[r2SCAN] Sc3Ni (Pnma): bulk modulus K = 69 GPa